Computed values

With DFT-PBEsol, we obtain for RbAgC<sub>2</sub> [P4/mmm] (cell parameters taken from KAgC<sub>2</sub>) a lowest optical phonon at the zone centre (negative if imaginary) of 38.89 cm⁻¹, a mean electronic relative permittivity of 3.661, a long-wavelength refractive index (mean over directions) of 1.913 and a birefringence (extraordinary less ordinary index) of 0.513.

With DFT-PBEsol, we obtain for PbSc<sub>2</sub>RuO<sub>6</sub> [R3] ((0001) plane strained biaxially by +1%) a lowest optical phonon at the zone centre (negative if imaginary) of 67.27 cm⁻¹.

Calculations on InGa2B2Bi5 [R3m] with DFT-r2SCAN yield a lowest optical phonon at the zone centre (negative if imaginary) of 22.67 cm⁻¹.

With DFT-HSE06, we obtain for ZrTiNiSi3 [Amm2] a lowest optical phonon at the zone centre (negative if imaginary) of 56.33 cm⁻¹.

With DFT-PBEsol, we obtain for Pd2Ag2Al [I4/mmm] (+1.5% shear strain between [100] and [001]) a lowest optical phonon at the zone centre (negative if imaginary) of 85.43 cm⁻¹.

Calculations on CdZn<sub>3</sub>O<sub>4</sub> [P-4m2] with DFT-PBEsol yield a lowest optical phonon at the zone centre (negative if imaginary) of 63.23 cm⁻¹.

Calculations on AgH4MoNSe4 [I-4] (on the lattice of AgH4MoNS4) with PET-OMAD-S+D3(BJ) (machine-learned potential) yield a lowest optical phonon at the zone centre (negative if imaginary) of -187.0 cm⁻¹.

Calculations on Mn5Hg3S8 [P3m1] with PET-OMat-S (machine-learned potential) (remark: not the ground state) yield a lowest optical phonon at the zone centre (negative if imaginary) of 16.75 cm⁻¹.

Calculations on HfTiMoPd [P4mm] with PET-OMat-S (machine-learned potential) yield a lowest optical phonon at the zone centre (negative if imaginary) of 102.6 cm⁻¹.

With DFT-r2SCAN, we obtain for La<sub>6</sub>IrO<sub>12</sub> [R-3] (under uniaxial strain of +1.6% in the [0001] direction) a lowest optical phonon at the zone centre (negative if imaginary) of 84.20 cm⁻¹.

With DFT-r2SCAN, we obtain for Ir<sub>4</sub>Ni [R-3m] a lowest optical phonon at the zone centre (negative if imaginary) of 69.42 cm⁻¹.

With DFT-HSE06, we obtain for CaAl<sub>2</sub>O<sub>4</sub> [P2<sub>1</sub>/m] ((001) plane strained biaxially by +0.8%) a lowest optical phonon at the zone centre (negative if imaginary) of 147.3 cm⁻¹.

With optB88-vdW, we obtain for CaZrO<sub>3</sub> [Pm-3m] (cell parameters taken from CaGeO<sub>3</sub>) (remark: doubtful: the result may have an error that comes from the set-up or the analysis) a lowest optical phonon at the zone centre (negative if imaginary) of -408.8 cm⁻¹.

Calculations on MgLaGe<sub>2</sub> [P4/mmm] (cell parameters taken from MgLaSn<sub>2</sub>) with MACE-MPA-0 (machine-learned potential) yield a lowest optical phonon at the zone centre (negative if imaginary) of -90.06 cm⁻¹.

Calculations on VIr<sub>2</sub>Rh [P4/mmm] ((110) plane strained biaxially by -2%) with PET-OMAD-S (machine-learned potential) yield a lowest optical phonon at the zone centre (negative if imaginary) of 122.0 cm⁻¹.

Calculations on H4PbNCl3 [R3] (+2.25% shear strain between [1-100] and [0001]) with DFT-r2SCAN yield a lowest optical phonon at the zone centre (negative if imaginary) of 58.41 cm⁻¹, a mean electronic relative permittivity of 3.279 and a long-wavelength refractive index (mean over directions) of 1.811.

Calculations on CaWO<sub>4</sub> [I4<sub>1</sub>/a] (shear strain of +1.12% between the [110] and [001] directions) with PET-MAD-S 1.6 (machine-learned potential) yield a lowest optical phonon at the zone centre (negative if imaginary) of 86.41 cm⁻¹.

With DFT-PBEsol, we obtain for Hf2ZrTiO8 [Cmm2] a lowest optical phonon at the zone centre (negative if imaginary) of 73.22 cm⁻¹, a mean lattice thermal conductivity at 300 K of 5.691 W/(m K) and a mean lattice thermal conductivity at 300 K with a single isotope of each element of 5.706 W/(m K).

Calculations on C40 CrSi<sub>2</sub> (under uniaxial strain of +3% in the [11-20] direction) with MACE-MPA-0 (machine-learned potential) yield a lowest optical phonon at the zone centre (negative if imaginary) of 189.3 cm⁻¹.

Calculations on Pd3TeSe5 [R3] with r2SCAN+D3(BJ) yield a lowest optical phonon at the zone centre (negative if imaginary) of 97.98 cm⁻¹.

Calculations on Bi2Te3-type In<sub>2</sub>Te<sub>3</sub> [R-3m] (under uniaxial strain of -2.4% in the [0001] direction) with rVV10 yield a lowest optical phonon at the zone centre (negative if imaginary) of 23.26 cm⁻¹.

With DFT (LDA), we obtain for AgBiSTe [R3m] a lowest optical phonon at the zone centre (negative if imaginary) of 72.03 cm⁻¹.

Calculations on ZnIn2SnP4 [I-42m] with DFT-r2SCAN yield a lowest optical phonon at the zone centre (negative if imaginary) of 76.84 cm⁻¹, a mean lattice thermal conductivity at 300 K of 38.29 W/(m K), a lattice thermal conductivity across the c axis at 300 K of 38.08 W/(m K), a lattice thermal conductivity along the c axis at 300 K of 38.71 W/(m K) and a mean lattice thermal conductivity at 300 K with a single isotope of each element of 41.05 W/(m K).

With DFT-r2SCAN, we obtain for NbMnRuIr [F-43m] a lowest optical phonon at the zone centre (negative if imaginary) of 179.9 cm⁻¹.